Relaxed structures from a DFT study of atomic I adsorbed on Al-terminated θ-CuAl2(001) precovered with 15.7 Al per nm²

They can include metastable forms and reference structures, such as a clean host or a free molecule. Learned potentials proposed many of the starting structures, and made any amorphous part.

A slab (Al87Cu24I), relaxed in rev-vdW-DF2 with the first 48 atoms held:
112
Lattice="12.0884 0 0 0 12.0884 0 0 0 27.5" pbc="T T F"
Al 3.979 0.957 6
Al 10.023 0.957 6
Al 0.957 2.065 6
Al 7.001 2.065 6
Al 5.088 3.979 6
Al 11.132 3.979 6
Al 2.065 5.088 6
Al 8.11 5.088 6
Al 3.979 7.001 6
Al 10.023 7.001 6
Al 0.957 8.11 6
Al 7.001 8.11 6
Al 5.088 10.023 6
Al 11.132 10.023 6
Al 2.065 11.132 6
Al 8.11 11.132 6
Cu 0 0 7.218
Cu 6.044 0 7.218
Cu 3.022 3.022 7.218
Cu 9.066 3.022 7.218
Cu 0 6.044 7.218
Cu 6.044 6.044 7.218
Cu 3.022 9.066 7.218
Cu 9.066 9.066 7.218
Al 2.065 0.957 8.435
Al 8.11 0.957 8.435
Al 5.088 2.065 8.435
Al 11.132 2.065 8.435
Al 0.957 3.979 8.435
Al 7.001 3.979 8.435
Al 3.979 5.088 8.435
Al 10.023 5.088 8.435
Al 2.065 7.001 8.435
Al 8.11 7.001 8.435
Al 5.088 8.11 8.435
Al 11.132 8.11 8.435
Al 0.957 10.023 8.435
Al 7.001 10.023 8.435
Al 3.979 11.132 8.435
Al 10.023 11.132 8.435
Cu 0 0 9.653
Cu 6.044 0 9.653
Cu 3.022 3.022 9.653
Cu 9.066 3.022 9.653
Cu 0 6.044 9.653
Cu 6.044 6.044 9.653
Cu 3.022 9.066 9.653
Cu 9.066 9.066 9.653
Al 10.002 6.989 10.749
Al 9.988 0.931 10.808
Al 3.958 0.954 10.79
Al 0.967 2.059 10.839
Al 7.004 2.073 10.809
Al 11.169 3.937 10.788
Al 5.035 4.042 10.845
Al 8.108 5.111 10.751
Al 0.998 8.079 10.838
Al 6.981 8.137 10.832
Al 11.12 10.032 10.817
Al 2.068 11.137 10.802
Al 2.089 5.102 10.851
Al 3.968 7.019 10.888
Al 5.103 10.015 10.863
Al 8.098 11.134 10.879
Cu 6.072 0.031 12.147
Cu 12.057 0.008 12.065
Cu 2.987 3.018 12.128
Cu 9.066 3.016 12.116
Cu 0.023 6.002 12.118
Cu 6.012 6.104 12.15
Cu 3.001 9.075 12.155
Cu 9.047 9.113 12.162
Al 11.201 8.122 12.944
Al 5.119 2.176 12.963
Al 7 3.986 13.005
Al 9.95 5.154 12.951
Al 11.124 2.065 13.119
Al 0.875 10.069 13.065
Al 3.914 11.219 13.072
Al 8.09 7.036 13.161
Al 1.879 0.995 13.26
Al 8.187 0.96 13.3
Al 0.989 3.988 13.297
Al 3.889 5.112 13.302
Al 2.056 6.991 13.329
Al 5.056 8.162 13.339
Al 10.119 11.194 13.335
Al 7.013 10.094 13.371
Al 5.92 0.316 14.748
Al 6.146 5.868 14.744
Al 9.321 8.946 14.728
Al 3.187 2.796 14.804
Al 8.993 3.277 14.826
Al 11.849 6.093 14.76
Al 2.787 9.264 14.803
Al 0.501 11.628 15.344
Al 10.088 0.852 15.445
Al 0.368 2.284 15.429
Al 5.996 3.133 15.376
Al 9.178 5.944 15.415
Al 0 8.859 15.381
Al 3.206 0.015 15.551
Al 5.216 10.016 15.676
Al 7.12 8.084 15.991
Al 4.433 7.479 16.085
Al 7.814 10.854 16.054
Al 1.478 4.499 16.166
Al 4.134 4.834 16.297
Al 1.789 7.145 16.299
Al 7.708 1.455 16.473
Al 10.438 10.556 16.618
I 8.406 6.817 18.068

A slab (Al87Cu24I), relaxed in rev-vdW-DF2 with the first 48 atoms held:
112
Lattice="12.0884 0 0 0 12.0884 0 0 0 27.5" pbc="T T F"
Al 3.979 0.957 6
Al 10.023 0.957 6
Al 0.957 2.065 6
Al 7.001 2.065 6
Al 5.088 3.979 6
Al 11.132 3.979 6
Al 2.065 5.088 6
Al 8.11 5.088 6
Al 3.979 7.001 6
Al 10.023 7.001 6
Al 0.957 8.11 6
Al 7.001 8.11 6
Al 5.088 10.023 6
Al 11.132 10.023 6
Al 2.065 11.132 6
Al 8.11 11.132 6
Cu 0 0 7.218
Cu 6.044 0 7.218
Cu 3.022 3.022 7.218
Cu 9.066 3.022 7.218
Cu 0 6.044 7.218
Cu 6.044 6.044 7.218
Cu 3.022 9.066 7.218
Cu 9.066 9.066 7.218
Al 2.065 0.957 8.435
Al 8.11 0.957 8.435
Al 5.088 2.065 8.435
Al 11.132 2.065 8.435
Al 0.957 3.979 8.435
Al 7.001 3.979 8.435
Al 3.979 5.088 8.435
Al 10.023 5.088 8.435
Al 2.065 7.001 8.435
Al 8.11 7.001 8.435
Al 5.088 8.11 8.435
Al 11.132 8.11 8.435
Al 0.957 10.023 8.435
Al 7.001 10.023 8.435
Al 3.979 11.132 8.435
Al 10.023 11.132 8.435
Cu 0 0 9.653
Cu 6.044 0 9.653
Cu 3.022 3.022 9.653
Cu 9.066 3.022 9.653
Cu 0 6.044 9.653
Cu 6.044 6.044 9.653
Cu 3.022 9.066 9.653
Cu 9.066 9.066 9.653
Al 9.994 0.927 10.813
Al 3.958 0.953 10.786
Al 0.964 2.057 10.844
Al 7.004 2.069 10.809
Al 11.17 3.935 10.79
Al 5.039 4.04 10.845
Al 8.11 5.096 10.764
Al 10.019 6.987 10.762
Al 0.996 8.08 10.841
Al 6.973 8.145 10.819
Al 11.115 10.034 10.827
Al 2.067 11.135 10.8
Al 2.091 5.096 10.858
Al 3.973 7.013 10.886
Al 5.098 10.022 10.855
Al 8.104 11.131 10.873
Cu 6.076 0.03 12.142
Cu 2.991 3.017 12.129
Cu 9.06 2.994 12.109
Cu 0.035 6 12.116
Cu 6.019 6.096 12.144
Cu 12.055 12.086 12.077
Cu 3.011 9.067 12.15
Cu 9.056 9.106 12.162
Al 5.122 2.171 12.963
Al 6.998 3.982 13.01
Al 10.034 5.055 13.041
Al 8.172 6.949 13.008
Al 11.199 8.113 12.963
Al 11.118 2.052 13.135
Al 0.884 10.049 13.057
Al 3.921 11.213 13.062
Al 8.209 0.921 13.296
Al 1.894 0.984 13.257
Al 0.99 3.984 13.304
Al 3.942 5.104 13.32
Al 2.081 6.973 13.321
Al 5.073 8.143 13.315
Al 7.036 10.09 13.33
Al 10.139 11.134 13.4
Al 5.919 0.313 14.749
Al 3.193 2.793 14.802
Al 8.96 3.257 14.839
Al 6.249 5.911 14.775
Al 11.869 6.103 14.779
Al 9.261 8.843 14.76
Al 2.809 9.256 14.797
Al 0.497 11.624 15.313
Al 0.382 2.279 15.437
Al 6.01 3.138 15.373
Al 9.115 5.996 15.407
Al 0.013 8.847 15.38
Al 10.094 0.856 15.47
Al 3.216 12.075 15.544
Al 5.321 9.927 15.559
Al 7.839 10.851 16.01
Al 4.475 7.466 16.066
Al 1.495 4.497 16.167
Al 4.158 4.839 16.27
Al 1.824 7.144 16.302
Al 7.194 8.03 16.338
Al 7.699 1.442 16.492
Al 10.438 10.53 16.578
I 7.854 7.479 18.759

A slab (Al87Cu24I), relaxed in rev-vdW-DF2 with the first 48 atoms held:
112
Lattice="12.0884 0 0 0 12.0884 0 0 0 27.5" pbc="T T F"
Al 3.979 0.957 6
Al 10.023 0.957 6
Al 0.957 2.065 6
Al 7.001 2.065 6
Al 5.088 3.979 6
Al 11.132 3.979 6
Al 2.065 5.088 6
Al 8.11 5.088 6
Al 3.979 7.001 6
Al 10.023 7.001 6
Al 0.957 8.11 6
Al 7.001 8.11 6
Al 5.088 10.023 6
Al 11.132 10.023 6
Al 2.065 11.132 6
Al 8.11 11.132 6
Cu 0 0 7.218
Cu 6.044 0 7.218
Cu 3.022 3.022 7.218
Cu 9.066 3.022 7.218
Cu 0 6.044 7.218
Cu 6.044 6.044 7.218
Cu 3.022 9.066 7.218
Cu 9.066 9.066 7.218
Al 2.065 0.957 8.435
Al 8.11 0.957 8.435
Al 5.088 2.065 8.435
Al 11.132 2.065 8.435
Al 0.957 3.979 8.435
Al 7.001 3.979 8.435
Al 3.979 5.088 8.435
Al 10.023 5.088 8.435
Al 2.065 7.001 8.435
Al 8.11 7.001 8.435
Al 5.088 8.11 8.435
Al 11.132 8.11 8.435
Al 0.957 10.023 8.435
Al 7.001 10.023 8.435
Al 3.979 11.132 8.435
Al 10.023 11.132 8.435
Cu 0 0 9.653
Cu 6.044 0 9.653
Cu 3.022 3.022 9.653
Cu 9.066 3.022 9.653
Cu 0 6.044 9.653
Cu 6.044 6.044 9.653
Cu 3.022 9.066 9.653
Cu 9.066 9.066 9.653
Al 3.976 0.948 10.785
Al 9.995 0.931 10.801
Al 0.943 2.079 10.814
Al 6.996 2.087 10.805
Al 5.042 4.035 10.843
Al 11.144 3.969 10.819
Al 8.091 5.11 10.786
Al 9.998 6.995 10.774
Al 6.984 8.131 10.837
Al 5.112 10.008 10.841
Al 11.148 10.013 10.792
Al 2.09 11.127 10.781
Al 2.07 5.095 10.869
Al 3.979 7.002 10.89
Al 1.015 8.049 10.851
Al 8.085 11.113 10.878
Cu 0.018 0.003 12.111
Cu 2.973 3.023 12.125
Cu 9.068 3.041 12.112
Cu 12.082 6.002 12.134
Cu 6.004 6.077 12.14
Cu 3.045 9.027 12.139
Cu 9.058 9.114 12.12
Cu 6.1 0.013 12.152
Al 2.145 0.862 13.049
Al 5.117 2.168 12.963
Al 9.902 5.191 13.039
Al 11.177 8.132 12.975
Al 0.933 10.007 13.017
Al 11.145 2.085 13.066
Al 7.014 3.986 13.059
Al 9.997 11.232 13.121
Al 8.014 7.136 13.189
Al 4.081 11.054 13.162
Al 8.105 1.062 13.296
Al 0.971 3.994 13.332
Al 3.923 5.077 13.293
Al 2.058 6.939 13.309
Al 5.112 8.14 13.391
Al 7.037 10.062 13.456
Al 5.895 0.31 14.775
Al 3.107 2.755 14.793
Al 6.154 5.881 14.781
Al 11.82 6.129 14.79
Al 9.351 9.021 14.759
Al 2.842 9.19 14.77
Al 9.047 3.295 14.931
Al 0.27 11.966 14.896
Al 9.83 0.715 15.358
Al 5.92 3.133 15.378
Al 0.078 8.96 15.352
Al 11.849 2.638 15.518
Al 9.065 6.092 15.498
Al 3.053 12.073 15.497
Al 7.158 8.111 15.974
Al 5.081 10.162 15.972
Al 7.785 10.838 16.123
Al 1.437 4.483 16.17
Al 4.07 4.872 16.224
Al 4.495 7.532 16.187
Al 1.822 7.13 16.256
Al 7.603 1.48 16.573
Al 10.54 10.613 16.64
I 11.004 10.724 19.134

A slab (Al87Cu24I), relaxed in rev-vdW-DF2 with the first 48 atoms held:
112
Lattice="12.0884 0 0 0 12.0884 0 0 0 27.5" pbc="T T F"
Al 3.979 0.957 6
Al 10.023 0.957 6
Al 0.957 2.065 6
Al 7.001 2.065 6
Al 5.088 3.979 6
Al 11.132 3.979 6
Al 2.065 5.088 6
Al 8.11 5.088 6
Al 3.979 7.001 6
Al 10.023 7.001 6
Al 0.957 8.11 6
Al 7.001 8.11 6
Al 5.088 10.023 6
Al 11.132 10.023 6
Al 2.065 11.132 6
Al 8.11 11.132 6
Cu 0 0 7.218
Cu 6.044 0 7.218
Cu 3.022 3.022 7.218
Cu 9.066 3.022 7.218
Cu 0 6.044 7.218
Cu 6.044 6.044 7.218
Cu 3.022 9.066 7.218
Cu 9.066 9.066 7.218
Al 2.065 0.957 8.435
Al 8.11 0.957 8.435
Al 5.088 2.065 8.435
Al 11.132 2.065 8.435
Al 0.957 3.979 8.435
Al 7.001 3.979 8.435
Al 3.979 5.088 8.435
Al 10.023 5.088 8.435
Al 2.065 7.001 8.435
Al 8.11 7.001 8.435
Al 5.088 8.11 8.435
Al 11.132 8.11 8.435
Al 0.957 10.023 8.435
Al 7.001 10.023 8.435
Al 3.979 11.132 8.435
Al 10.023 11.132 8.435
Cu 0 0 9.653
Cu 6.044 0 9.653
Cu 3.022 3.022 9.653
Cu 9.066 3.022 9.653
Cu 0 6.044 9.653
Cu 6.044 6.044 9.653
Cu 3.022 9.066 9.653
Cu 9.066 9.066 9.653
Al 3.959 0.937 10.79
Al 10 0.933 10.802
Al 0.969 2.059 10.844
Al 6.997 2.071 10.796
Al 11.161 3.946 10.805
Al 5.028 4.035 10.847
Al 8.111 5.114 10.769
Al 10.011 6.997 10.776
Al 1.01 8.072 10.845
Al 6.982 8.136 10.838
Al 11.145 10.019 10.809
Al 2.08 11.128 10.807
Al 2.083 5.092 10.858
Al 3.973 7.015 10.89
Al 5.103 10.011 10.852
Al 8.091 11.113 10.881
Cu 12.076 0.001 12.063
Cu 2.997 2.999 12.13
Cu 9.072 3.027 12.119
Cu 0.011 5.995 12.119
Cu 6.002 6.083 12.132
Cu 6.081 12.085 12.134
Cu 3.027 9.054 12.158
Cu 9.072 9.12 12.16
Al 5.117 2.114 12.976
Al 6.976 3.961 12.987
Al 9.935 5.167 13.02
Al 11.228 8.132 12.955
Al 8.251 0.881 13.143
Al 11.148 2.074 13.1
Al 0.923 10.07 13.083
Al 3.988 11.155 13.118
Al 1.939 0.933 13.248
Al 8.045 7.078 13.162
Al 0.999 3.991 13.303
Al 3.903 5.094 13.294
Al 2.057 6.975 13.314
Al 5.095 8.14 13.378
Al 7.044 10.06 13.422
Al 10.199 11.111 13.36
Al 6.168 5.853 14.744
Al 6.014 0.289 14.761
Al 3.178 2.777 14.797
Al 8.965 3.253 14.804
Al 11.841 6.095 14.773
Al 9.349 8.888 14.773
Al 2.839 9.226 14.812
Al 6.009 3.096 15.349
Al 10.062 0.81 15.369
Al 0.366 2.263 15.412
Al 0.041 8.846 15.389
Al 0.548 11.622 15.382
Al 9.087 5.987 15.481
Al 3.263 12.081 15.575
Al 5.243 10.017 15.741
Al 7.228 7.961 16.115
Al 7.838 10.782 16.085
Al 1.468 4.475 16.165
Al 4.523 7.468 16.167
Al 4.138 4.818 16.265
Al 1.852 7.108 16.253
Al 7.751 1.438 16.535
Al 10.474 10.556 16.635
I 7.827 1.959 19.024

A slab (Al87Cu24I), relaxed in rev-vdW-DF2 with the first 48 atoms held:
112
Lattice="12.0884 0 0 0 12.0884 0 0 0 27.5" pbc="T T F"
Al 3.979 0.957 6
Al 10.023 0.957 6
Al 0.957 2.065 6
Al 7.001 2.065 6
Al 5.088 3.979 6
Al 11.132 3.979 6
Al 2.065 5.088 6
Al 8.11 5.088 6
Al 3.979 7.001 6
Al 10.023 7.001 6
Al 0.957 8.11 6
Al 7.001 8.11 6
Al 5.088 10.023 6
Al 11.132 10.023 6
Al 2.065 11.132 6
Al 8.11 11.132 6
Cu 0 0 7.218
Cu 6.044 0 7.218
Cu 3.022 3.022 7.218
Cu 9.066 3.022 7.218
Cu 0 6.044 7.218
Cu 6.044 6.044 7.218
Cu 3.022 9.066 7.218
Cu 9.066 9.066 7.218
Al 2.065 0.957 8.435
Al 8.11 0.957 8.435
Al 5.088 2.065 8.435
Al 11.132 2.065 8.435
Al 0.957 3.979 8.435
Al 7.001 3.979 8.435
Al 3.979 5.088 8.435
Al 10.023 5.088 8.435
Al 2.065 7.001 8.435
Al 8.11 7.001 8.435
Al 5.088 8.11 8.435
Al 11.132 8.11 8.435
Al 0.957 10.023 8.435
Al 7.001 10.023 8.435
Al 3.979 11.132 8.435
Al 10.023 11.132 8.435
Cu 0 0 9.653
Cu 6.044 0 9.653
Cu 3.022 3.022 9.653
Cu 9.066 3.022 9.653
Cu 0 6.044 9.653
Cu 6.044 6.044 9.653
Cu 3.022 9.066 9.653
Cu 9.066 9.066 9.653
Al 9.987 0.932 10.809
Al 3.946 0.955 10.791
Al 0.96 2.06 10.839
Al 7.008 2.079 10.809
Al 11.163 3.944 10.805
Al 5.038 4.024 10.841
Al 8.113 5.104 10.767
Al 10.023 7.003 10.79
Al 1.008 8.096 10.844
Al 6.993 8.133 10.822
Al 5.107 10.025 10.841
Al 11.139 10.03 10.827
Al 2.055 11.129 10.813
Al 2.072 5.088 10.87
Al 3.956 6.998 10.854
Al 8.117 11.133 10.854
Cu 6.076 0.03 12.127
Cu 2.986 3.018 12.148
Cu 9.062 3.017 12.105
Cu 0.015 6.013 12.114
Cu 6.006 6.056 12.104
Cu 12.038 12.079 12.074
Cu 3.049 9.09 12.175
Cu 9.094 9.104 12.159
Al 5.136 2.175 12.972
Al 7.018 3.995 13.045
Al 9.971 5.125 13.034
Al 11.275 8.176 12.962
Al 3.887 11.287 13.047
Al 11.116 2.066 13.105
Al 8.086 7.012 13.091
Al 5.19 8.187 13.135
Al 0.973 10.128 13.169
Al 1.812 1.027 13.293
Al 8.193 0.963 13.29
Al 0.981 4.007 13.314
Al 3.916 5.131 13.296
Al 2.052 7.013 13.281
Al 7.13 10.168 13.334
Al 10.118 11.129 13.385
Al 5.897 0.241 14.711
Al 3.166 2.8 14.813
Al 9.035 3.259 14.831
Al 6.143 5.895 14.777
Al 11.819 6.125 14.762
Al 9.335 8.799 14.81
Al 3.058 9.218 14.799
Al 10.061 0.817 15.448
Al 0.297 2.295 15.432
Al 5.952 3.135 15.39
Al 6.712 8.431 15.388
Al 0.096 8.88 15.411
Al 9.033 5.997 15.456
Al 0.502 11.656 15.469
Al 3.2 0.026 15.553
Al 1.895 7.097 16.116
Al 7.763 10.855 16.09
Al 1.419 4.486 16.166
Al 4.08 4.902 16.241
Al 7.671 1.456 16.424
Al 4.492 7.53 16.53
Al 5.047 10.339 16.485
Al 10.403 10.511 16.587
I 4.388 9.118 18.881
